DFT results

4H-SiC [P63mc], +3.6% shear strain between [1-100] and [0001] by r2SCAN => mean electron mass 0.35 electron masses [experimental value: unstrained SiC (4H, P63mc): electron mass = 0.36 m_e (300 K)]
delafossite silver indium oxide, (11-20) in-plane biaxial strain of -3% by PBEsol => mean electron mass 0.35 electron masses
In5AlAs4Sb2 [P3m1] by HISS => mean electron mass 0.05 electron masses
C5H13Cl3N2Zn [P21], at 8 GPa by r²SCAN+D3(BJ) => mean electron mass 1.48 electron masses
aluminum arsenate [Cmcm, no. 63] by AK13 => mean electron mass 0.55 electron masses
thiourea (CH4N2S) [Pnma, no. 62] by rVV10 => mean electron mass 1.52 electron masses
K3Rb3H4Cl2 [C2, no. 5] by vdW-DF2 => mean electron mass 0.64 electron masses
Sc2Bi2Sb2S9 [Cm, no. 8] by optB88-vdW (remark: doubtful) => mean electron mass 0.91 electron masses
Ag2HfSO6 [Fm-3m], at 2.5 GPa by PBEsol => mean electron mass 0.32 electron masses
Cs5CoSeO2 [P4/mmm, no. 123] by MS-PBEl => mean electron mass 0.66 electron masses
I2Br [C2], +0.5% uniaxial strain along [100] by GLLB-SC => mean electron mass 0.82 electron masses
Ga6PAs5 [C2, no. 5] by MVS (remark: doubtful) => mean electron mass 0.39 electron masses
RbK2Cu3P2 [R-3m], +2.25% uniaxial strain along [11-20], other dimensions held by PBEsol (remark: doubtful) => mean electron mass 0.40 electron masses
KClF6 [R-3m, no. 166], (11-20) in-plane biaxial strain of +1.6% by PBEsol (remark: doubtful: two programs disagree under PBEsol) => mean electron mass 1.95 electron masses
β-Si3N4 [P63/m], -2.4% uniaxial strain along [0001], other dimensions held by PBEsol (remark: doubtful) => mean electron mass 0.68 electron masses [experimental value: Si3N4 (amorphous): electron mass = 0.5 m_e (film, approximate value)]
CaAsP [Pna21, no. 33] by PBEsol => mean electron mass 0.80 electron masses
Li2ThBi2 [P-3m1, no. 164], P = 3 GPa by LDA (VWN) => mean electron mass 0.31 electron masses
bismuth tungstate [Aea2, no. 41], (001) in-plane biaxial strain of -1.5% by PBEsol (remark: doubtful) => mean electron mass 1.57 electron masses
C5H8NO3PS [P21/c, no. 14] by HSE06+D3(BJ) (remark: doubtful) => mean electron mass 7.92 electron masses
LaBi2O4Cl [P4/mmm], +1% biaxial strain in the (001) plane by r²SCAN+rVV10 => mean electron mass 0.29 electron masses
C7H4Cl2O [P21] by r²SCAN+D3(BJ) => mean electron mass 3.11 electron masses
C10H6F6N2O2 [P-1, no. 2], P = 6 GPa by HSE06+D3(BJ) (remark: doubtful: the cell isn't fully relaxed) => mean electron mass 1.61 electron masses
C9H4BrN3S2 [P21/c, no. 14] by r²SCAN+D3(BJ) => mean electron mass 5.06 electron masses
Li2SiWO6 [R-3, no. 148], R-3-type order, 100% pairs of dissimilar atoms by TASK => mean electron mass 1.52 electron masses
PbCdSn2TeSe3 [C2, no. 5] by r2SCAN (remark: doubtful: the gap is so narrow that the bands may be inverted) => mean electron mass 0.17 electron masses
In2Ga3P4Sb [Cm], -2.4% uniaxial strain along [010] by PBEsol => mean electron mass 0.06 electron masses
hafnia [Pbcn, no. 60], under uniaxial strain of -1.5% in the [001] direction by MS-PBEl => mean electron mass 1.00 electron masses
CdS [P3m1] by PBEsol => mean electron mass 0.11 electron masses [experimental value: CdS (phase not stated): electron mass = 0.21 m_e (weighted average over directions)]
SnSiO3 [R3m, no. 160] by r2SCAN => mean electron mass 0.32 electron masses
Pb2CdBeSe4 [P3m1, no. 156] by MVS => mean electron mass 0.87 electron masses
indium(III) sulfide [Cc, no. 9], under uniaxial strain of -3% in the [010] direction by PBEsol+D3 => mean electron mass 0.23 electron masses
Al2Si4Se11 [P-1] by HSE06+D3 (remark: doubtful) => mean electron mass 0.76 electron masses